DFT results

Calculations on PtLaSbO₆ in P312 with GW (G₀W₀@HSE06) yield a calculated bandgap of 5.00 eV.
Calculations on AuBaSi in P6₃/mmc with r2SCAN+SOC yield a calculated bandgap of 0.00 eV.